Calculated properties

## tetragonal RuTaN (100) surface (P4/nmm, tetragonal), 7.6 Å slab
PBE results
average nearest-neighbor distance: 2.126 Å
geometric slab thickness excluding atomic radii: 6.084 Å
minimum distance between any two atoms: 1.958 Å

## rutile TiO2 (P42/mnm), (100) surface, 4.6 Å film
RPBE results
remark: doubtful: it includes the strain energy of another functional's geometry
surface formation energy: 0.30 J/m2
measured: TiO2 (rutile, P42/mnm): mean surface energy 2.2 J/m² (anhydrous surface)

## WMoC2 (Imm2), (100) surface, 4.4 Å film
PBE results
average nearest-neighbor distance: 2.083 Å
geometric slab thickness excluding atomic radii: 2.728 Å
minimum distance between any two atoms: 2.039 Å

## monoclinic antimony phosphate (SbPO4) (P21/m, monoclinic), Sn_P defect, sublattice concentration 1/4
PBE+D3(BJ) results
remark: doubtful
total magnetization of the cell: 0.113 μB
maximum site-projected spin moment: 0.025 μB